* AlCoIrTa [P4mm], Hf_Ta center, site fraction 1/8: r2SCAN+SOC density of states within about 0.4 eV of the Fermi level 0.596 states/eV per atom
* SnGe4C [Cm], In_Ge center (next to 1 C), doped with 6.25% indium: DFT-PBEsol density of states within about 0.4 eV of the Fermi level 0.154 states/eV per atom
* C54-TiSi2: r2SCAN+SOC density of states within about 0.4 eV of the Fermi level 0.336 states/eV per atom
* sudovikovite (PtSe2): r2SCAN+SOC density of states within about 0.4 eV of the Fermi level 0.211 states/eV per atom
* CuAg4Li [Amm2]: DFT-PBEsol density of states within about 0.4 eV of the Fermi level 0.291 states/eV per atom
* Au3Cu [Pm-3m], Hg substituting for Au, 8.33% Hg: hybrid DFT (HSE06) density of states within about 0.4 eV of the Fermi level 0.228 states/eV per atom
* W [Pm-3n], Pt substituting for W (12-fold site), 1 in 32: DFT-PBEsol density of states within about 0.4 eV of the Fermi level 0.503 states/eV per atom
* VHf3C4 [Pm-3m], neutral v_C center (next to 6 Hf), 32-site supercell: r2SCAN+SOC density of states within about 0.4 eV of the Fermi level 0.389 states/eV per atom
* Cu2Ti3O [P4_132]: SCAN density of states within about 0.4 eV of the Fermi level 0.901 states/eV per atom
* Zn4PdPt3Ba2 [P-4m2], neutral Zn_Pt center (4-fold site), 30-site supercell: vdW-DF density of states within about 0.4 eV of the Fermi level 0.354 states/eV per atom
* Pd5Au4Ag2 [P-1], Cu substituting for Ag, 1 in 6: hybrid DFT (HSE06) density of states within about 0.4 eV of the Fermi level 0.303 states/eV per atom
* Zn3AgAu4Ba2 [C222], Li_Zn center (4-fold site), site fraction 1/9: SOGGA density of states within about 0.4 eV of the Fermi level 0.403 states/eV per atom
* Al5InP3As3 [P3m1]: hybrid DFT (HSE06) density of states within about 0.4 eV of the Fermi level 0.165 states/eV per atom
* SrMg8Zn4 [C2/m]: r2SCAN+D3(BJ) (remark: doubtful) density of states within about 0.4 eV of the Fermi level 0.354 states/eV per atom
* AgCu3V4O12 [Im-3], neutral O vacancy, 40-atom cell: hybrid DFT (HSE06) (remark: doubtful: the cells may be in different spin or electronic states, so their differences needn't come from the stated change) density of states within about 0.4 eV of the Fermi level 0.006 states/eV per atom
* Ag6NbTa2 [R-3m]: DFT (r2SCAN) density of states within about 0.4 eV of the Fermi level 0.347 states/eV per atom, energy of mixing from NbAg2 and TaAg2 in the P6/mmm structure -0.111 meV/atom